{"compound": "trigonal SrMgZn₂Ge₂", "space_group": "P3̄m1", "system": "neutral point defect Mg(Ge), 24-atom supercell, referenced to the pure elements", "method": "SOGGA", "defect formation energy [eV]": 1.4}
{"compound": "monoclinic SnGe₆STe₆", "space_group": "Cm", "system": "neutral point defect v(Ge) (site 6 of 6), 42-atom supercell, referenced to the pure elements", "method": "HSE", "remark": "doubtful: it includes the strain energy of another functional's geometry", "defect formation energy [eV]": 0.2}
{"compound": "rhombohedral La₈Ir₃Te₄Se", "space_group": "R3̄m", "system": "neutral point defect Laᵢ, 32-atom supercell, referenced to the pure elements", "method": "HSE", "remark": "doubtful: it includes the strain energy of another functional's geometry", "defect formation energy [eV]": 2.6}
{"compound": "rhombohedral ordered W₀.₈₇₅Mo₀.₁₂₅", "space_group": "R3̄m", "system": "neutral point defect v(Mo), in the molybdenum-rich limit, using a cell of 32 atoms", "method": "HSE", "remark": "doubtful: it includes the strain energy of another functional's geometry", "defect formation energy [eV]": 4.1}
{"compound": "monoclinic sodium yttrium oxide", "space_group": "C2/c", "system": "neutral point defect v(Y) (site 1 of 2), 32-atom supercell, referenced to the pure elements", "method": "r²SCAN", "defect formation energy [eV]": 13.8}
{"compound": "orthorhombic Pt₄Ni₃Cu₉", "space_group": "Amm2", "system": "neutral point defect v(Pt) (next to 10 Cu and 2 Ni), 32-atom supercell, referenced to the pure elements", "method": "GGA-PBEsol", "defect formation energy [eV]": 1.9}
{"compound": "YGaF6", "space_group": "Fm-3m", "system": "neutral Ga vacancy, 32-atom cell, from the pure elements", "method": "r2SCAN+rVV10", "defect formation energy [eV]": 16.6}
{"compound": "trigonal ordered TaMoS₁.₅Se₂.₅", "space_group": "P3m1", "system": "neutral point defect v(Se) (site 1 of 5), 48-atom supercell, referenced to the pure elements", "method": "HSE", "remark": "doubtful: it includes the strain energy of another functional's geometry", "defect formation energy [eV]": 3.3}
{"compound": "IrAlF6", "space_group": "R-3", "system": "neutral F vacancy, 32-atom cell, from the pure elements", "method": "r2SCAN+D3(BJ)", "defect formation energy [eV]": 5.0}
{"compound": "tetragonal MgScPd₆", "space_group": "P4/mmm", "system": "neutral point defect Mg(Pd) (next to 8 Pd and 4 Sc), 32-atom supercell, referenced to the pure elements", "method": "HSE", "remark": "doubtful: it includes the strain energy of another functional's geometry", "defect formation energy [eV]": -0.8}
{"compound": "Y5Sc3", "space_group": "P4mm", "system": "neutral Sc vacancy (next to 4 Sc and 8 Y), 32-atom cell, Y-rich", "method": "MACE-MPA-0 (machine-learned potential)", "defect formation energy [eV]": 1.8}
{"compound": "tetragonal ordered TiIn₀.₅Ga₀.₅", "space_group": "P4/mmm", "system": "neutral point defect v(In), 32-atom supercell, referenced to the pure elements", "method": "HSE", "remark": "doubtful: it includes the strain energy of another functional's geometry", "defect formation energy [eV]": 2.4}
{"compound": "cubic Sc₂IrCu", "space_group": "Fm3̄m", "system": "neutral point defect v(Sc), 32-atom supercell, referenced to the pure elements", "method": "vdW-DF3-opt2", "remark": "doubtful: it includes the strain energy of another functional's geometry", "defect formation energy [eV]": 3.1}
{"compound": "cubic Ti₆PtIn", "space_group": "Pm3̄", "system": "neutral point defect Cᵢ, 32-atom supercell, referenced to the pure elements", "method": "SevenNet-l3i5 (machine-learned potential)", "remark": "doubtful", "defect formation energy [eV]": 0.4}
{"compound": "orthorhombic Sc₆Ru₅Co", "space_group": "Immm", "system": "neutral point defect Co(Ru) (site 2 of 3), 24-atom supercell, referenced to the pure elements", "method": "SevenNet-l3i5 (machine-learned potential)", "defect formation energy [eV]": 0.2}
{"compound": "monoclinic Au₄In₂Sb", "space_group": "P2₁/m", "system": "neutral point defect v(In) (8-fold site), 28-atom supercell, referenced to the pure elements", "method": "r²SCAN", "defect formation energy [eV]": 1.1}
{"compound": "Ca3Au4Zn2In2", "space_group": "P-3m1", "system": "neutral Zn interstitial, 33-atom cell, from the pure elements", "method": "MACE-MPA-0 (machine-learned potential)", "defect formation energy [eV]": 0.1}
{"compound": "trigonal Pb₃Zr₂TiO₉", "space_group": "P3m1", "system": "neutral point defect v(O) (next to 1 Ti and 1 Zr), 30-atom supercell, referenced to the pure elements", "method": "SOGGA", "remark": "doubtful: it includes the strain energy of another functional's geometry", "defect formation energy [eV]": 4.8}
{"compound": "hexagonal Mg₃Pd", "space_group": "P6₃cm", "system": "neutral point defect Oᵢ, in the magnesium-rich limit, using a cell of 24 atoms", "method": "DFT-LDA", "defect formation energy [eV]": -4.2}
{"compound": "orthorhombic Co₇Ge", "space_group": "Pmm2", "system": "neutral point defect v(Ge), in the germanium-rich limit, using a cell of 32 atoms", "method": "MACE-MPA-0 (machine-learned potential)", "defect formation energy [eV]": 2.1}
{"compound": "tetragonal Pt₈Cu", "space_group": "I4/mmm", "system": "neutral point defect Cu(Pt) (next to 2 Cu and 10 Pt), in the platinum-rich limit, using a cell of 27 atoms", "method": "r²SCAN", "defect formation energy [eV]": 0.2}
{"compound": "tetragonal Zr₃Nb₃C₂N₄", "space_group": "P4mm", "system": "neutral point defect Nb(Zr) (site 1 of 3), 48-atom supercell, referenced to the pure elements", "method": "SevenNet-0 (machine-learned potential)", "defect formation energy [eV]": 1.3}
{"compound": "tetragonal ordered In₀.₂₅Ga₀.₂₅Al₀.₅Sb", "space_group": "P4̄2m", "system": "neutral point defect v(Sb), 32-atom supercell, referenced to the pure elements", "method": "BEEF-vdW", "remark": "doubtful: it includes the strain energy of another functional's geometry", "defect formation energy [eV]": 0.2}
{"compound": "tetragonal CaLaRh₂", "space_group": "P4/mmm", "system": "neutral point defect v(Rh), 32-atom supercell, referenced to the pure elements", "method": "GGA-PBEsol", "defect formation energy [eV]": 0.6}